First-principles data

Si(100)-(2×1), with one H on each dimer atom, reaction Si-H* + Hf(NEt2)4 → Si-Hf(NEt2)3* + HNEt2 (ligand exchange on a hydrogen-ended surface), 1.18 nm² cell by rev-vdW-DF2//r2SCAN+rVV10 (remark: not checked against measurements; a lower path may exist) -> maximum uphill energy along the full pathway through desorption, from any state to any later one 0.73 eV
α-AlF3(01-12) at its sixfold site, ligand transfer F* + Si(CH3)4 → CH3* + SiF(CH3)3, which hands CH3 to a top Al atom (originally bonded to 6 F), 1.92 nm² cell by r2SCAN+rVV10 (remark: this method missed its lab check on barriers; a lower path may exist; the product has a lower form) -> effective activation energy E$_a$,eff (largest uphill climb from any state to a later one, desorption included) 2.65 eV
Mo(110) at a terrace loading of 3.6 Br/nm², etch step *MoBr2 + *Br → MoBr3(g) (the Mo is an adatom, and takes Br from the terrace), lateral cell area of 1.12 nm² by RPBE//r2SCAN+rVV10 (remark: not checked against measurements; a higher saddle may lie on the way; a lower path may exist; other bonds change too; the open-shell product is less sure) -> effective activation energy E$_a$,eff (largest uphill climb from any state to a later one, desorption included) 4.30 eV
α-cristobalite SiO2(101) with 4.9 single silanols per nm², etch step (*O)3HfF + HF(g) + H2O(g) → (*O)2HfF2···*OH + H2O(g) (HF adding across the Hf-O back bond, with H2O as the proton's relay; Hf in place of the reacting Si atom), 1.63 nm² cell by r2SCAN+rVV10 (remark: this method missed its lab check on barriers; a better way to the gas may need less; no saddle was found) -> largest forward energy span between any two states of the reaction profile, including desorption 0.88 eV
fluorine-passivated β-Ga$_2$O$_3$(010) with 11.6 fluorine atoms per nm², ligand transfer F* + SiHCl(CH3)2 → Cl* + SiHF(CH3)2, which hands Cl to a top Ga atom (originally bonded to 3 F and 2 O), lateral cell area of 1.37 nm² by RPBE//r2SCAN+rVV10 (remark: r2SCAN+rVV10 missed its lab check on barriers; includes a rearrangement after desorption; the surface is metastable, as it has a lower form) -> effective activation energy E$_a$,eff (largest uphill climb from any state to a later one, desorption included) 1.08 eV
Co(0001) at a terrace loading of 1.2 Br/nm², etch step *Co + *Br → CoBr(g) (the Co is an adatom, and takes Br from the terrace), lateral cell area of 0.84 nm² by r2SCAN+rVV10 (remark: not checked against measurements; the open-shell product is less sure) -> effective activation energy E$_a$,eff (largest uphill climb from any state to a later one, desorption included) 4.00 eV
outward diffusion of H at the Ru(0001) surface, the most weakly bound atom of an adsorbed layer of 10.5 H atoms/nm² (6 per cell), with the others left on the surface, from its most stable site 2.15 to 4.3 Å deep to that up to 2.15 Å deep by rev-vdW-DF2 (remark: not checked against measurements) -> zero-point-exclusive overall barrier height 0.64 eV, ZPE correction to the activation energy 0.05 eV, pre-exponential factor at 300 °C 9e+12 s⁻¹
outward hydrogen transport at the (111)-oriented rhodium surface, most weakly bound atom of a 10.6 atoms/nm² H adlayer (6 per cell), the rest remaining adsorbed, from its most stable site at a depth of 2.15–4.3 Å to its most stable subsurface site within 2.15 Å of the surface by RPBE on rescaled rev-vdW-DF2 geometries (remark: not checked against measurements) -> zero-point-exclusive overall barrier height 0.39 eV